a-InGaZnO$_{4}$ at a low density of 5.24 g/cm³, In atom (neighbours O at 2.11, 2.16, 2.19 and 2.29 Å; H at 1.77 Å; nearest metal Zn at 3.12 Å; 1.77 Å from the defect) at interstitial H (charge -1; as H on metal; nearest metals In at 1.8 Å, In at 2.9 Å, Zn at 3.3 Å, In at 3.4 Å and Zn at 3.5 Å); r2SCAN ΔSCF (remark: not checked against measurements; a learned potential made the glass; usually not the lowest form at this charge; without the cell's charged background, about 0.2 eV higher per unit of positive charge); core-electron binding energy shift ΔCEBE of In 3d from the In mean in the defect-free film -0.23 eV